DFT results

| Compound | Space group | Method | Plasma frequency [eV] | Rms Fermi velocity [×10⁵ m/s] | Resistivity times mean free path [×10⁻¹⁶ Ω m²] | Lowest plasma frequency [eV] | Highest plasma frequency [eV] | Resistivity times mean free path along best axis [×10⁻¹⁶ Ω m²] |
|---|---|---|---|---|---|---|---|---|
| Ti$_5$NbMn$_4$ | P4/mmm, No. 123 | r2SCAN | 4.27 | 3.45 | 9.77 | 1.55 | 5.11 | 6.78 |
| Y8Ge5Bi | I-4 | r2SCAN | 1.34 | 1.81 | 55.9 | 1.19 | 1.60 | 40.6 |